Computed values

Au(111)–K-terminated cubic perovskite-type KMgF₃(001) interface by r²SCAN+rVV10 → vertical distance across the interface 3.11 Å
Cu(001)–rock salt-type CaO(001) interface by r²SCAN+rVV10 → vertical distance across the interface 2.50 Å
Al(001) on HfC(110) (rock salt structure) by r²SCAN+rVV10 → vertical distance across the interface 2.20 Å
Mg(0001) on HfC(110) (rock salt structure) by r²SCAN+rVV10 → vertical distance across the interface 2.09 Å
Bi(0001)–rhombohedral trifluoride-type AlF₃(112̄0) interface by r²SCAN+rVV10 → vertical distance across the interface 1.99 Å
Mo(110) on ScPO4(100) (zircon structure) by r²SCAN+rVV10 → vertical distance across the interface 2.03 Å
CuPd(110)–A-type sesquioxide-type La₂O₃(0001) interface by r²SCAN+rVV10 → vertical distance across the interface 1.96 Å
Ni(111)–monoclinic tungsten trioxide-type WO₃(1̄01) interface by r²SCAN+rVV10 → vertical distance across the interface 1.33 Å
Pb(111)–TiO₂(110) (rutile type) interface by r²SCAN+rVV10 → vertical distance across the interface 2.31 Å
Sn(100) on Li2CO3(001) (zabuyelite structure) by r²SCAN+rVV10 → vertical distance across the interface 3.27 Å
Sb(0001)–lithium niobate-type LiNbO₃(112̄0) interface by r²SCAN+rVV10 → vertical distance across the interface 2.54 Å
Cr(110)–fluorite-type CaF₂(111) interface by r²SCAN+rVV10 → vertical distance across the interface 1.83 Å
Pt(001)–ZrO₂(101) (tetragonal zirconia type) interface by r²SCAN+rVV10 → vertical distance across the interface 1.66 Å
Co(0001)–wolframite-type ZnWO₄(010) interface by r²SCAN+rVV10 → vertical distance across the interface 1.91 Å
Pt(001)–Al₂O₃(100) (β-gallia type) interface by r²SCAN+rVV10 → vertical distance across the interface 2.47 Å
Mo(110)–bixbyite-type Sc₂O₃(110) interface by r²SCAN+rVV10 → vertical distance across the interface 1.78 Å
Ag(111)–β-NaFeO2-type LiGaO₂(100) interface by r²SCAN+rVV10 → vertical distance across the interface 2.23 Å
Pb(111)–fluorite-type CaF₂(111) interface by r²SCAN+rVV10 → vertical distance across the interface 3.16 Å
Ni(001)–orthorhombic perovskite-type LaScO₃(100) interface by r²SCAN+rVV10 → vertical distance across the interface 1.55 Å
Ru(0001)–scheelite-type PbWO₄(101) interface by r²SCAN+rVV10 → vertical distance across the interface 2.04 Å